First-principles data

At the PBEsol level, B2 HfRu (-2% biaxial strain in the (110) plane) shows a calculated E_g of 0.00 eV. According to HSE06, tetragonal LaAlO3 (lanthanum aluminate) (space group I4/mcm) has a calculated E_g of 4.99 eV. Experimentally, LaAlO3 (amorphous) has a band gap of 5.6 eV. At the PBEsol level, monoclinic In2GaPAs2 (space group Cm) (+2% biaxial strain in the (001) plane, other dimensions held) shows a minimum optical phonon frequency ω_min at the Γ point (imaginary modes negative) of 59.46 1/cm. At the PBE level, orthorhombic TiWSi4 (space group F222) (+1.6% biaxial strain in the (001) plane, other dimensions held) shows a mean density of states in a window of roughly ±0.2 eV centred on E_F of 0.317 states/eV per atom, an E_strain of 7.585 meV atom⁻¹ and an average in-plane stress (σ_xx + σ_yy)/2 (tensile > 0) of 5.280 GPa. At the PBEsol level, tetragonal Mn6IrNiN2 (space group P4/mmm) (at 2.5 GPa) shows a volume per atom of 10.0 A^3/atom. At the PBE level, V3Co4NiSi4 (space group Pm) (-2.4% biaxial strain in the (001) plane) shows a maximum distance from V to its first-shell neighbors of 3.075 angstrom and a strain perpendicular to the (001) plane of 2.272 %. According to PBE, trigonal TaNbVN3 (space group P3m1) has a mean density of states in a window of roughly ±0.4 eV centred on E_F of 0.303 states/eV per atom. At the PBE+D4 level, tetragonal ordered Li0.8Na0.2F (space group I4/mmm) (+1.12% shear strain between [001] and [100]) shows a calculated E_g of 7.97 eV. According to PET-OMAD-S (machine-learned potential), trigonal ordered Ge0.625Si0.375 (space group P3m1) (+0.5% uniaxial strain along [11-20]) has a volume per atom of 21.6 A^3/atom. At the MACE-MPA-0 (machine-learned potential) level, BeHgZn2Te4 (space group Pm) (+3% biaxial strain in the (001) plane) shows a volume per atom of 30.6 A^3/atom. At the LDA level, monoclinic Nb2W2Mo (space group Cm) (-3% biaxial strain in the (001) plane) shows a mean density of states in a window of roughly ±0.2 eV centred on E_F of 0.502 states/eV per atom. According to PBEsol, tetragonal Ni4MnAg3 (space group I4/mmm) (remark: doubtful: it includes the strain energy of another functional's geometry) has a formation enthalpy of 0.24 eV per atom.